| Formula | Symmetry | System | Functional | Remark | Surface formation energy [J m⁻²] |
|---|---|---|---|---|---|
| Gd<sub>3</sub>Ni<sub>8</sub>Sn<sub>4</sub> (11-20) | P6<sub>3</sub>mc, hexagonal | - | DFT-r2SCAN | - | 1.41 |
| HfMoN<sub>2</sub> (210) | P4/mmm, tetragonal | - | DFT-r2SCAN | perhaps lowered by a distortion | 1.70 |
| hexagonal MnNiGe | P63/mmc | (11-24) surface | DFT-r2SCAN | perhaps lowered by a distortion | 1.28 |
| Rh2Ge3 | R-3c | (11-23) surface | DFT-r2SCAN | - | 0.84 |
| Mn<sub>13</sub>Fe<sub>3</sub> (001) | Amm2, orthorhombic | - | DFT-r2SCAN | - | 1.88 |
| ordered CdTe<sub>0.25</sub>Se<sub>0.75</sub> (100) | P-43m, cubic | - | r2SCAN+rVV10 | - | 0.52 |
| Sr2Bi | I4/mmm | (101) surface | r2SCAN+rVV10 | - | 0.60 |
| BaTcO<sub>3</sub> (100) | Pm-3m, cubic | - | DFT-r2SCAN | - | 1.29 |
| Th2Zn17-type Sm<sub>2</sub>Fe<sub>15</sub>Al<sub>2</sub> (11-20) | - | - | DFT-r2SCAN | - | 1.87 |
| PdIn<sub>2</sub> (331) | Fm-3m, cubic | - | DFT-r2SCAN | - | 0.91 |
| ordered Ge<sub>0.3125</sub>Si<sub>0.6875</sub> (1-10) | P1, triclinic | - | DFT-r2SCAN | may be polar | 1.52 |
| Ba<sub>2</sub>Ta<sub>5</sub>O<sub>9</sub> (201) | P4/mmm, tetragonal | - | DFT-r2SCAN | - | 1.54 |
| Ti<sub>3</sub>ON (01-12) | R3c, rhombohedral | - | DFT-r2SCAN | - | 2.00 |
| C7H4OClF | P21/c | (100) surface | r2SCAN+rVV10 | - | 0.14 |
| LuFe<sub>6</sub>Sn<sub>6</sub> (0001) | P6/mmm, hexagonal | - | DFT-r2SCAN | - | 0.99 |
| LiSiB (10-13) | P6<sub>3</sub>mc, hexagonal | - | DFT-r2SCAN | may be polar | 1.56 |